compound  space group  method  result
VNiSb2  Pnma  DFT-r2SCAN  average Bader volume of V 12.2 Å3; average Bader volume of Ni 13.8 Å3; average Bader volume of Sb 23.7 Å3
rhombohedral chromium diselenide  R3m  r2SCAN+rVV10  average Bader volume of Cr 10.1 Å3; average Bader volume of Se 25.2 Å3
tetragonal ordered SrMg0.5Zn1.5Ag2  P-4m2  DFT-r2SCAN  average Bader volume of Sr 20.3 Å3; average Bader volume of Mg 8.7 Å3; average Bader volume of Ag 28.2 Å3; average Bader volume of Zn 20.5 Å3
hexagonal SrIr6Si4  P-6m2  DFT-r2SCAN  average Bader volume of Sr 15.1 Å3; average Bader volume of Ir 18.6 Å3; average Bader volume of Si 9.4 Å3
V2AuN  R-3m  DFT-r2SCAN  average Bader volume of V 9.3 Å3; average Bader volume of Au 21.0 Å3; average Bader volume of N 9.8 Å3
tetragonal Ti4CoNi  P4/mcc  DFT-r2SCAN  average Bader volume of Ti 12.9 Å3; average Bader volume of Co 18.4 Å3; average Bader volume of Ni 18.2 Å3
tetragonal Mg2RhIr2Zn5  P4/mbm  DFT-r2SCAN  average Bader volume of Mg 6.0 Å3; average Bader volume of Rh 19.9 Å3; average Bader volume of Ir 25.2 Å3; average Bader volume of Zn 14.4 Å3
Zr3Al2  P42/mnm  DFT-r2SCAN  average Bader volume of Zr 19.1 Å3; average Bader volume of Al 22.5 Å3
Rb4H2ClF  P2/m  r2SCAN+rVV10  average Bader volume of Rb 29.8 Å3; average Bader volume of H 21.7 Å3; average Bader volume of Cl 36.1 Å3; average Bader volume of F 20.9 Å3
triclinic GdCu(SeO3)2Cl  P-1  r2SCAN+U  average Bader volume of Gd 14.5 Å3; average Bader volume of Cu 10.5 Å3; average Bader volume of Se 16.2 Å3; average Bader volume of Cl 27.8 Å3; average Bader volume of O 14.0 Å3
trigonal Fe2Co3Ge  P-3m1  DFT-r2SCAN  average Bader volume of Fe 10.6 Å3; average Bader volume of Co 11.5 Å3; average Bader volume of Ge 13.6 Å3
orthorhombic Fe5Zn3  Pmm2  DFT-r2SCAN  average Bader volume of Fe 12.3 Å3; average Bader volume of Zn 12.9 Å3
LaCoAl11  C2/m  DFT-r2SCAN  average Bader volume of La 22.1 Å3; average Bader volume of Co 22.9 Å3; average Bader volume of Al 15.8 Å3
monoclinic Sc2Cr4In3C3  C2/c  DFT-r2SCAN  average Bader volume of Sc 10.4 Å3; average Bader volume of Cr 11.1 Å3; average Bader volume of In 24.3 Å3; average Bader volume of C 12.5 Å3
triclinic AuPaCl6  P-1  r2SCAN+rVV10  average Bader volume of Au 27.1 Å3; average Bader volume of Pa 17.6 Å3; average Bader volume of Cl 29.9 Å3
orthorhombic Ca6Au5As  Immm  DFT-r2SCAN  average Bader volume of Ca 13.8 Å3; average Bader volume of Au 32.9 Å3; average Bader volume of As 34.8 Å3